Crystal & System & Functional & Remark & Result \\
\hline
InGaZnO$_4$ (space group R3m) doped with 1.4×10²¹ cm⁻³ Mn on 11.1% of the Ga sites & crystal with separate Ga and Zn layers, neutral dopants in a periodic supercell, undoped r2SCAN lattice parameters, without SOC & r²SCAN & not checked against measurements & total magnetization per dopant atom 4 Bohr magnetons; μ(Mn) 3.66 Bohr magnetons; magnetic moment on the nearest neighbors of Mn 0.09 Bohr magnetons \\
InGaZnO$_4$ (space group R3m) doped with 1.4×10²¹ cm⁻³ Mn on 11.1% of the In sites & crystal with separate Ga and Zn layers, neutral dopants in a periodic supercell, undoped r2SCAN lattice parameters, without SOC & HSE06 on r²SCAN geometries & not checked against measurements & total magnetization per dopant atom 4 Bohr magnetons; μ(Mn) 3.85 Bohr magnetons; magnetic moment on the nearest neighbors of Mn -0.02 Bohr magnetons \\
2H-phase MoTe$_2$ (P63/mmc) with 12.5% substitution of V for Mo (dopant density 1.6×10²¹ cm⁻³) & bulk layered host at its undoped r2SCAN+rVV10 lattice constants, regularly spaced neutral dopants, without spin-orbit effects & HSE06 on r²SCAN+rVV10 geometries & not checked against measurements & total magnetization per dopant atom 1 Bohr magnetons; μ(V) 1.42 Bohr magnetons; magnetic moment on the nearest neighbors of V -0.45 Bohr magnetons \\
Ta-doped Zn$_2$SnO$_4$ (P$_{4122}$), 12.5% Ta_Zn, 3.1×10²¹ cm⁻³ & ordered array of neutral impurities, 6 nearest-neighbor O, pure host's r2SCAN lattice, local symmetry 1, spin-orbit coupling neglected & LAK on r²SCAN geometries & not checked against measurements; its carriers are neither clearly free nor bound & total magnetization per dopant atom 0.98 Bohr magnetons; μ(Ta) 0.67 Bohr magnetons; magnetic moment on the nearest neighbors of Ta 0.05 Bohr magnetons \\